Computed values

When CsTlNiF6 (Imma, orthorhombic) is calculated with r²SCAN+U, the hole effective mass along the a axis is 1.9 m_e.

We ran r²SCAN+rVV10 on Ba6P2NF3 (C2/m, monoclinic) and found that its hole effective mass along the b axis is 2.5 m_e, its hole effective mass m_h* at 17° from [100] is 2.7 m_e and its hole effective mass m_h* at 17° from the (001) normal is 29 m_e.

When CsC6HO4Cl2·2H2O (P2_1/c, monoclinic) is calculated with r²SCAN+rVV10, the hole effective mass along the b axis is 9.1 m_e and the hole effective mass at 24° from [101] is 32 m_e.

We ran r2SCAN meta-GGA on Na2SrPuO4 (P2/m, monoclinic) and found that its hole band mass in a direction inclined at 19° to [001] is 14 m_e, its hole effective mass along the b axis is 38 m_e and its effective hole mass along a direction tilted 19° from the normal to the b–c plane is 44 m_e.